DFT results

| Compound | Space group | System | Functional | Result |
|---|---|---|---|---|
| Mn-Cu-Zn compound MnCu6Zn | P-6m2 | - | r2SCAN meta-GGA | magnetization M 0.00 μ_B/atom |
| CsTlMnBr4 | P21/m | - | r²SCAN+U+rVV10 | electron density-of-states effective mass 2.0 m0; effective DOS N_c (T = 300 K) 6.8e+19 cm⁻³; energy separation to the next conduction band of the same spin 0.08 eV; valence-band hole effective mass 1.6 m0; m_h* (DOS) 4.0 m0; N_v at 300 K 2e+20 cm⁻³ |
| V6CrMn | Amm2 | - | r2SCAN meta-GGA | mean atoms-in-molecules (AIM) charge on V 0.25 e; mean atoms-in-molecules (AIM) charge on Cr -0.56 e; mean atoms-in-molecules (AIM) charge on Mn -0.95 e |
| La-Ru-In compound La4RuIn12 | Im-3m | - | r2SCAN meta-GGA | intraband plasma frequency 3.16 eV; RMS Fermi velocity 4.09 ×10⁵ m/s; product of resistivity and mean free path 22.9 ×10⁻¹⁶ Ω m² |
| NaCuCl3 | P-1 | - | HSE06 hybrid DFT | calculated E_g^dir 2.93 eV |
| Hf-Cu-Bi compound Hf3CuBi | C2/m | - | r2SCAN meta-GGA | calculated band gap in the presence of spin-orbit coupling 0.00 eV |
| Sr-Cu-Sn compound SrCuSn2 | Cmcm | - | r2SCAN meta-GGA | mean atoms-in-molecules (AIM) charge on Sr 1.39 e; mean atoms-in-molecules (AIM) charge on Cu -0.43 e; mean atoms-in-molecules (AIM) charge on Sn -0.48 e |
| Mg-Rh-Ga compound MgRhGa | P-6m2 | - | r2SCAN meta-GGA | width of the hyperbolic region 0.09 eV; mean imaginary part of the interband dielectric function from 800 to 2500 nm 12 |
| EuPd2P2 | I4/mmm | - | r2SCAN meta-GGA | mean atoms-in-molecules (AIM) charge on Eu 1.42 e; mean atoms-in-molecules (AIM) charge on Pd -0.23 e; mean atoms-in-molecules (AIM) charge on P -0.48 e |
| Y-Cd-Pb compound Y2Cd3Pb3 | Pmmm | - | r2SCAN meta-GGA | Bader volume averaged over Y sites 17.6 Å3; Bader volume averaged over Cd sites 25.3 Å3; Bader volume averaged over Pb sites 31.4 Å3 |
| BaAgTaSe4 (barium silver tantalum selenide) | P21/m | - | r²SCAN+rVV10 | calculated E_g^dir 2.00 eV; calculated band gap in the presence of spin-orbit coupling 1.86 eV |
| Ba2Ru2P2N | C2/m | - | r2SCAN meta-GGA | elastic constant C11 195 GPa; elastic constant C12 51.0 GPa; elastic constant C13 48.4 GPa; elastic constant C22 141 GPa; elastic constant C23 61.0 GPa; elastic constant C33 113 GPa |
| orthorhombic cobalt diantimonide | - | - | r2SCAN meta-GGA | nearest-neighbour bond length d(Co–Sb) 2.55 Å |
| Rb2RuBr2Cl4 | I4/mmm | - | r²SCAN+rVV10 | calculated E_g^dir 0.33 eV |
| RuRhAlSi (ruthenium rhodium aluminum silicide) | F-43m | 99Ru Mössbauer effect | r2SCAN meta-GGA | Ru Mössbauer isomer shift with respect to ruthenium metal -0.50 mm/s; signed quadrupole coupling constant (QCC) of Ru 0.00 mm/s |
| HfTi2Ni2Pd2As4 | Pm | - | r2SCAN meta-GGA | volume per atom 16.1 Å^3/atom |
| La2OSeF2 | R-3m | - | r2SCAN meta-GGA | Bader volume averaged over La sites 19.1 Å3; Bader volume averaged over O sites 15.9 Å3; Bader volume averaged over Se sites 33.0 Å3; Bader volume averaged over F sites 12.0 Å3 |
| YCo2RhSi2 (yttrium cobalt rhodium silicide) | Imma | - | r2SCAN meta-GGA | interband part of Im ε(ω) at a photon energy of 3 eV 12; interband part of Im ε(ω) at a photon energy of 5 eV 8.1 |
| Sr3SnBr8 (strontium tin bromide) | C222 | - | r²SCAN+rVV10 | calculated E_g^dir 3.89 eV; calculated band gap in the presence of spin-orbit coupling 3.60 eV |
| C26H20FeN10O4S2 | P-1 | - | r²SCAN+rVV10 | volume per atom 10.7 Å^3/atom |
| Rh2FeSi (rhodium iron silicide) | I4/mmm | - | r2SCAN meta-GGA | mean imaginary part of the interband dielectric function from 800 to 2500 nm 16 |
| Sr2YPt4Sn3 | P-4m2 | - | r2SCAN meta-GGA | abs. cross section per particle volume (small sphere in water, 400–700 nm) 23 μm²/μm³; abs. cross section per particle volume (small sphere in water, 700–1350 nm) 8.3 μm²/μm³ |
| ScPaTe4 | C2/m | - | r²SCAN+rVV10 | mean atoms-in-molecules (AIM) charge on Sc 1.68 e; mean atoms-in-molecules (AIM) charge on Pa 1.88 e; mean atoms-in-molecules (AIM) charge on Te -0.89 e |
| Rh-Ir-Pd compound Rh6IrPd | C2/m | - | r2SCAN meta-GGA | R at λ = 450 nm 78 %; R at λ = 550 nm 81 %; R at λ = 633 nm 82 %; R at λ = 650 nm 82 % |
| Zr2NbSi2 | P4/mbm | - | r2SCAN meta-GGA | Bader volume averaged over Zr sites 14.6 Å3; Bader volume averaged over Nb sites 19.3 Å3; Bader volume averaged over Si sites 20.1 Å3 |
| C14H14Cl2CuN2O2 | P-1 | - | HSE06 hybrid DFT | calculated E_gap 3.26 eV |
| LaMnB4 (lanthanum manganese boride) | Pbam | - | r2SCAN meta-GGA | elastic constant C44 153 GPa; elastic constant C55 152 GPa; elastic constant C66 113 GPa |
| Cs2RaI4 (cesium radium iodide) | C2/m | - | r²SCAN+rVV10 | hole mass along an axis tilted 12° from [10−1] 0.56 m0; b-axis hole effective mass 2.2 m0; hole mass along an axis tilted 7° from [101] 3.9 m0 |
| Sc5CS5 | C2/m | - | r2SCAN meta-GGA | interband part of Im ε(ω) at a photon energy of 3 eV 5.1; interband part of Im ε(ω) at a photon energy of 5 eV 7.6 |
| NbSeS | R3m | - | r²SCAN+rVV10 | ΔE_f -1.12 eV atom⁻¹ |
| Ti-Nb-In compound Ti2NbIn2 | C2/m | - | r2SCAN meta-GGA | magnetization M 0.00 μ_B/atom |
| La2PtCuSi4 | Amm2 | - | r2SCAN meta-GGA | CIELAB lightness 77; CIELAB red-green coordinate a* -1; color parameter b* 4; chroma C* 4 |